Calculated properties

near-interfacial V_O in model 2 of an amorphous HfO₂/SiO₂ bilayer, both layers amorphous (d_int = 0.3 Å (in a-HfO₂, from interface #1)) was studied in TASK (remark: one site in one model; a lower structure may be missing; the same calculation in HSE06 missed its lab check), where its (+2/0) charge transition level above the VBM of amorphous HfO₂ equals 3.33 eV.

Within harmonic transition-state theory on RPBE//rev-vdW-DF2, the reaction SiH* → H* + Si* on Si-terminated Mo3Si(110) precovered with 5.9 O per nm² (1.35 nm² cell) (remark: the layer rearranges into a higher form than its reference, and a lower one may exist) is found to have a log10 of the rate constant of the forward reaction in s⁻¹ at 200 °C of 6.9, a log10 of the rate constant of the forward reaction in s⁻¹ at 300 °C of 7.9, a log10 of the rate constant of the forward reaction in s⁻¹ at 400 °C of 8.7 and a log10 kb (s⁻¹ per site, unit coverages) at 300 °C of 9.4.

Within r2SCAN, Os diffusion by exchange with a vacancy in ruthenium monosilicide [Pm3̄m] (starting from Os_Si + V_Si, lowest-energy pair with Os moved to the Ru site) is found to have a QTAIM (Bader) net atomic charge of Os at the saddle point of -0.89 e, a local magnetic moment on Os in the transition state of 0 μB, a defect relaxation volume in the saddle-point configuration of 0.9 Å3, a minimum Os-Si distance at the transition state of 2.40 Å and a minimum Os-Ru distance at the transition state of 2.53 Å.

Within binary-encounter-Bethe (BEB) theory on G0W0 levels//ωB97X-D3(BJ), gaseous PH2Ph (name: phenylphosphine) (remark: not checked against measurements) is found to have an electron energy at the ionization cross section maximum of 68 eV.